1. TiN(100) (clean surface), reaction [C6H5N]H* + TiBr4 → [C6H5N]TiBr3* + HBr at a full inhibitor layer of aniline (bound by aniline → C6H6N* + ½ H2; 4.5 per nm²), less one molecule per cell,, 1.78 nm² supercell: r²SCAN+rVV10 (remark: not checked against measurements) overall energy change of reaction from isolated reactants to isolated products -0.93 eV
2. methylated amorphous SiO2 (a model of SiOCH), with 2.8 Si-CH3 and 1.4 OH per nm², carrying the product of O-H* + Mo(PhEt)2 → O-Mo(PhEt)(PhEt·H)*, reaction Mo(PhEt)(PhEt·H)* + H2 → Mo(PhEt·H)(H2)* + PhEt (with the co-reactant's H-H bond parted), 1.45 nm² supercell: HSE06-D3(BJ)//r²SCAN+rVV10 (remark: not checked against measurements; one patch of a glass that a learned potential made; the precursor's own reaction is doubtful; the slab may have a lower form) energy of the adsorbed products relative to the separated reactants -0.06 eV, overall energy change of reaction from isolated reactants to isolated products 0.54 eV, desorption energy of the gaseous by-product 0.60 eV